r²SCAN+rVV10 run on Pnma Ni2Ge(101) on P42/mnm MnF2(110) finished: shortest nearest-neighbor distance across the interface = 2.01 Å, dipole-induced potential shift at the interface = -0.125 eV